BLYP run on PtPbAsO6 (space group #149) (remark: without LO-TO splitting) finished: highest phonon wavenumber at q = 0 (without LO–TO splitting) = 601 cm⁻¹
HSE06 run on CaLaIn4 (space group #44) (remark: without LO-TO splitting) finished: highest phonon wavenumber at q = 0 (without LO–TO splitting) = 164 cm⁻¹
PBEsol run on Na2La4Ta2S11O (space group P1), at 3 GPa (remark: without LO-TO splitting) finished: highest phonon wavenumber at q = 0 (without LO–TO splitting) = 610 cm⁻¹
vdW-DF2 run on AlSe (space group #166) (remark: without LO-TO splitting) finished: highest phonon wavenumber at q = 0 (without LO–TO splitting) = 441 cm⁻¹